{"compound": "amorphous oxide with a metal composition of In:Ga:Zn = 1:3:6", "system": "O atom (of a hydroxyl; neighbours Ga at 1.89 Å (which has 4 O), Zn at 2.06 Å (4 O); H at 0.965 Å; 0.97 Å from the defect) at interstitial H (charge +1; as a hydroxyl; nearest metals Ga at 2.4 Å, Zn at 2.6 Å, Zn at 2.7 Å, Zn at 2.8 Å and Ga at 3.2 Å)", "method": "LAK on r²SCAN geometries", "remark": "such values missed their lab check; a learned potential made the glass", "quadrupole coupling C_Q of ¹⁷O [MHz]": -7.40, "field-gradient asymmetry η": 0.70}
{"compound": "bulk GaAs (F-43m) in which Ge substitutes for 6.25% of the As (N_Ge = 1.4×10²¹ cm⁻³)", "system": "periodic charge-neutral doping, pristine r2SCAN lattice constants, SOC not included", "method": "TASK on r²SCAN geometries", "remark": "not checked against measurements", "dopant scattering potential for holes (rms matrix element times cell volume, between states 0.78 Å⁻¹ apart and 0.29 eV from the band edge) [eV Å³]": 120}
{"compound": "gaseous MoCpMe(CO)3⁻", "system": "rearranged, anion of: tricarbonyl(cyclopentadienyl)(methyl)molybdenum", "method": "ωB97M-V//ωB97X-D3(BJ)", "ground-state spin multiplicity": 2}
{"compound": "wurtzite Al0.750Y0.250N, 180° domain wall, (10-10) wall plane", "system": "IDB* zigzag wall, one random alloy configuration, 216-site supercell", "method": "r²SCAN+rVV10", "mean bond length of Al (inside a domain) [Å]": 1.922, "mean bond length of Y (inside a domain) [Å]": 2.255, "mean bond length of Al (at the wall) [Å]": 1.912, "mean bond length of Y (at the wall) [Å]": 2.277}
{"compound": "gas-phase reaction Sn(NH2)(NMe2)3 → Sn(NMe2)3 + NH2", "method": "ωB97M(2)//PBE0-D3(BJ)", "remark": "not checked against measurements", "bond dissociation enthalpy at 298 K [kJ/mol]": 299.8}
{"compound": "rutile GeO2", "system": "V_Ge, charge -1, spin 1/2, about Cs symmetry, nucleus: Ge with 6 O at 1.85 to 1.93 Å, 2.7 Å from the atom with the most spin", "method": "HSE", "remark": "the state is in doubt; the isotropic part lacks core polarization", "principal ⁷³Ge hyperfine value (smallest in size) [MHz]": 4.78, "principal ⁷³Ge hyperfine value (middle in size) [MHz]": 4.82, "principal ⁷³Ge hyperfine value (largest in size) [MHz]": 5.12}
{"compound": "amorphous Si3N4 with areal densities of 4.3 × 10¹⁴ NH2/cm² and 4.3 × 10¹⁴ NH/cm²", "system": "O atom (bonded to O, and to Si of the surface) of intact adsorbed O3, at a coverage of 0.86/nm²", "method": "HSE06 ΔSCF on r²SCAN+rVV10 geometries", "remark": "its lab check passed, but had no case like this; one small patch, and a learned potential made the glass; the surface is metastable, as it has a lower form; at best metastable, as a reacted form is lower; less sure, as electrons probably drifted into a level that the hole pulls down", "core-level O 1s binding energy (from the vacuum level of the adsorbate-free surface, calibrated to one measured line) [eV]": 536.64}
{"compound": "α-cristobalite SiO2(101) surface with 4.9 single silanols/nm²", "system": "etch step (*O)3SiF + H2(g) → (*O)2SiHF + *OH (H2 breaking the Si-O back bond), A_cell = 1.63 nm²", "method": "RPBE//r²SCAN+rVV10", "remark": "not checked against measurements", "adsorption energy before reaction (negative if bound) [eV]": 0.02, "reaction energy (from the separated reactants to the product) [eV]": 1.71, "reaction energy (from the separated reactants to the product, at the best site found) [eV]": 1.09}